Calculated properties

Within r2SCAN, WMoO6 (Cmm2) (-3% uniaxial strain along [001]) is found to have a cell volume per atom of 14.0 A^3/atom.